{"formula": "cubic Laves phase HfW₂", "xc": "r2SCAN meta-GGA", "shear modulus G [GPa]": 102, "elastic modulus [GPa]": 267}
{"formula": "Ca₂H₃I", "sg": "P-3m1", "xc": "r2SCAN+rVV10", "shear modulus G [GPa]": 29, "elastic modulus [GPa]": 71}
{"formula": "Sr₂Rh", "sg": "Fm-3m", "xc": "r2SCAN meta-GGA", "shear modulus G [GPa]": 12, "elastic modulus [GPa]": 33}
{"formula": "antifluorite rubidium monoxide", "xc": "r2SCAN meta-GGA", "shear modulus G [GPa]": 11, "elastic modulus [GPa]": 28}